formula & space group & case & functional & remark & result \\
\hline
monoclinic HfO$_{2}$ & P2$_{1}$/c & interstitial B, charge -2, spin 1/2, about C1 symmetry, nucleus: B with 1 O at 1.48 Å and 5 Hf at 2.26 to 2.83 Å, part of the defect and with the most spin & PBEsol on HSE06 geometries & this charge is never the stable one & isotropic component of the boron-11 hyperfine interaction 26.7 MHz; dipolar hyperfine coupling T of ¹¹B (A∥ = a$_{iso}$ + 2T) 24.3 MHz; e²qQ/h for ¹¹B -2.23 MHz; spin-up minus spin-down electron count in the atom's Voronoi cell 0.403 electrons \\
c-BN & - & boron–nitrogen divacancy, charge +1, spin 1/2, about Cs symmetry, nucleus: B with 4 N at 1.47 to 1.60 Å, 3.06 Å from the atom with the most spin, mean of 2 alike & hybrid DFT (HSE06) & in a test radical the isotropic part was over 25% off the all-electron value & isotropic component of the boron-11 hyperfine interaction -3.80 MHz; dipolar hyperfine coupling T of ¹¹B (A∥ = a$_{iso}$ + 2T) 0.75 MHz \\
diamond cubic Si & - & pair made of substitutional B and substitutional Pt, charge 0, spin 1/2, about C3v symmetry, nucleus: B with 3 Si at 2.06 to 2.07 Å and 1 Pt at 2.16 Å, part of the defect and with the most spin & hybrid DFT (HSE06) & in a test radical the isotropic part was over 25% off the all-electron value & isotropic component of the boron-11 hyperfine interaction 24.0 MHz; dipolar hyperfine coupling T of ¹¹B (A∥ = a$_{iso}$ + 2T) 16.5 MHz \\
zinc-blende SiGe & F-43m & B on Ge's site next to a vacancy of Si, an ordered alloy, charge 0, spin 1/2, about Cs symmetry, nucleus: B with 3 Si at 2.03 Å, part of the defect, 4.38 Å from the atom with the most spin & PBEsol on HSE06 geometries & - & isotropic component of the boron-11 hyperfine interaction 0.88 MHz; dipolar hyperfine coupling T of ¹¹B (A∥ = a$_{iso}$ + 2T) 0.84 MHz; e²qQ/h for ¹¹B 3.13 MHz; spin-up minus spin-down electron count in the atom's Voronoi cell 0.009 electrons \\
4H-SiC & - & pair made of a B dopant on a C site and interstitial F, 4H polytype, charge +1, spin 1/2, on the quasi-cubic site of C, about Cs symmetry, nucleus: B with 1 F at 1.43 Å and 3 Si at 1.92 to 2.08 Å, part of the defect and with the most spin & hybrid DFT (HSE06) & in a test radical the isotropic part was over 25% off the all-electron value & isotropic component of the boron-11 hyperfine interaction 14.6 MHz; dipolar hyperfine coupling T of ¹¹B (A∥ = a$_{iso}$ + 2T) 29.5 MHz \\
beta-Si$_{3}$N$_{4}$ & - & pair made of a B dopant on a Si site and an O dopant on a N site, charge -1, spin 1/2, on the N site with 3 Si at a mean 1.74 Å, about C1 symmetry, nucleus: B with 3 N at 1.52 to 1.55 Å and 1 Si at 2.27 Å, part of the defect and with the most spin & r2SCAN on HSE06 geometries & this charge is never the stable one; in a test radical the isotropic part was over 25% off the all-electron value & isotropic component of the boron-11 hyperfine interaction 111 MHz; dipolar hyperfine coupling T of ¹¹B (A∥ = a$_{iso}$ + 2T) 38.4 MHz \\
α-quartz SiO2 & P3221 & B on Si's site next to F on O's site, charge -1, spin 1/2, about C1 symmetry, nucleus: B with 3 O at 1.43 to 1.44 Å and 1 F at 1.48 Å, part of the defect, 3.45 Å from the atom with the most spin & PBEsol on HSE06 geometries & this charge is never the stable one & isotropic component of the boron-11 hyperfine interaction 5.72 MHz; dipolar hyperfine coupling T of ¹¹B (A∥ = a$_{iso}$ + 2T) 1.50 MHz; e²qQ/h for ¹¹B 1.19 MHz; spin-up minus spin-down electron count in the atom's Voronoi cell 0.006 electrons \\
sinoite (Si$_{2}$N$_{2}$O) & - & B dopant on a Si site, charge 0, spin 1/2, about C1 symmetry, nucleus: B with 1 O at 1.45 Å and 3 N at 1.56 to 1.70 Å, part of the defect, 1.7 Å from the atom with the most spin & hybrid DFT (HSE06) & in a test radical the isotropic part was over 25% off the all-electron value & isotropic component of the boron-11 hyperfine interaction -11.5 MHz; dipolar hyperfine coupling T of ¹¹B (A∥ = a$_{iso}$ + 2T) 1.69 MHz \\
hexagonal GeO$_{2}$ & - & B dopant on a Ge site, charge +1, spin 1, about C1 symmetry, nucleus: B with 4 O at 1.38 to 1.56 Å, part of the defect, 1.56 Å from the atom with the most spin & hybrid DFT (HSE06) & a lower, rearranged state exists; in a test radical the isotropic part was over 25% off the all-electron value & isotropic component of the boron-11 hyperfine interaction -18.7 MHz; dipolar hyperfine coupling T of ¹¹B (A∥ = a$_{iso}$ + 2T) 0.85 MHz \\
diamond (C) & - & B–vacancy pair, charge 0, spin 1/2, about Cs symmetry, nucleus: B with 3 C at 1.55 Å, part of the defect, 2.69 Å from the atom with the most spin & hybrid DFT (HSE06) & may be spin-contaminated; in a test radical the isotropic part was over 25% off the all-electron value & isotropic component of the boron-11 hyperfine interaction -3.80 MHz; dipolar hyperfine coupling T of ¹¹B (A∥ = a$_{iso}$ + 2T) -0.79 MHz \\
alpha-GaN & - & pair made of a B dopant on a Ga site and a B dopant on a Ga site, charge +1, spin 1/2, about C1 symmetry, nucleus: B with 4 N at 1.60 to 1.66 Å, part of the defect, 1.6 Å from the atom with the most spin & hybrid DFT (HSE06) & in a test radical the isotropic part was over 25% off the all-electron value & isotropic component of the boron-11 hyperfine interaction -22.8 MHz; dipolar hyperfine coupling T of ¹¹B (A∥ = a$_{iso}$ + 2T) 2.77 MHz \\